Calculated properties

Task: estimate the DFT (r2SCAN) result for Ti3P-type Nb3Si (space group P42/n, #86).
Answer: magnetization M 0.00 μ_B/atom

Task: estimate the DFT (r2SCAN) result for Sr2Pd4Zn5 (space group Fmmm, #69).
Answer: magnetization M 0.00 μ_B/atom

Q: What does DFT (r2SCAN) give for Y2PdGe (space group P21/m, #11)?
A: The magnetization M is 0.00 μ_B/atom.

Q: What does DFT (r2SCAN) give for CaMgTi2O6 (space group Pmc21, #26)?
A: The magnetization M is 0.00 μ_B/atom.

Task: estimate the DFT-PBEsol result for Ba3Ti2O6 (space group I4/mmm, #139).
Answer: magnetization M 0.00 μ_B/atom

Q: What does DFT (r2SCAN) give for Hf3ZnN (space group Cmcm)?
A: The magnetization M is 0.00 μ_B/atom.

Task: estimate the DFT (r2SCAN) result for Cu2FeSnSe4 (space group I-42m).
Answer: magnetization M 0.00 μ_B/atom

Task: estimate the r2SCAN+D4 result for Pt3VC32S16F48 (space group P-1, #2) (remark: the magnetic order is undecided).
Answer: magnetization M 0.01 μ_B/atom